Computed values

formula; symmetry; system; theory; remark; calculated energy band gap [eV]
CsH2P; Cm; -; HSE; -; 2.65
AgCaGeSi₂; I4mm, tetragonal; -; MS2; -; 0.00
AlCo₂FeC; P4/mmm, tetragonal; +1% biaxial strain parallel to (100); DFT-LDA; -; 0.00
AgLiSO₄; I4̄, tetragonal; -; TM; -; 2.69
Ru₂Nd₂GeSi; P4mm, tetragonal; P = 4 GPa; HSEsol; -; 0.00
BaSb2O6; P4/mmm; -; HSE; doubtful; 0.71
GaIn₂Sr₆Si₃; C2, monoclinic; -; HSE; -; 0.00
HgCaC4N4S4; I-4; -; HSE; -; 3.42